Calculated properties

| formula | space group | case | functional | remark | isotropic ¹¹B hyperfine coupling a [MHz] | axial ¹¹B hyperfine coupling b (A∥ = a + 2b) [MHz] |
|---|---|---|---|---|---|---|
| h-BN | P63/mmc | Mg on B's site, at the measured lattice, charge +1, spin 1, about C3v symmetry, nucleus: B with 3 N at 1.44 to 1.45 Å, 2.78 Å from the atom with the most spin, mean of 3 alike | r²SCAN on HSE06 geometries | in a test radical the isotropic part was over 25% off the all-electron value | -1.49 | 0.39 |